Simulation summary

Nb2Ge (niobium germanide) (P-62m)
functional: r2SCAN+SOC
formation energy: -0.4 eV atom⁻¹

LaInCu2O4 (lanthanum indium copper oxide) (P-3m1)
functional: AM05
formation energy: -1.6 eV atom⁻¹